PBEsol on HSE06 geometries run on wurtzite gallium mononitride (space group P6_3mc, #186), molybdenum substituting for gallium (Mo_Ga), charge +2, spin 1/2, about Cs symmetry, nucleus: Ga with 4 N at 1.92 to 2.01 Å, 3.26 Å from the atom with the most spin, mean of 2 alike finished: ⁶⁹Ga quadrupole coupling constant = 24.4 MHz, integrated spin magnetization in the atom's Voronoi volume = 0.013 electrons
r2SCAN on HSE06 geometries run on beta-Ga2O3 (space group C2/m), Ge on Ga's site next to interstitial O, charge 0, spin 1/2, on the Ga site with 4 O at a mean 1.84 Å, about C1 symmetry, nucleus: Ga with 5 O at 1.86 to 1.99 Å, 1.99 Å from the atom with the most spin (remark: this charge is never the stable one) finished: ⁶⁹Ga quadrupole coupling constant = 30.1 MHz, integrated spin magnetization in the atom's Voronoi volume = -0.002 electrons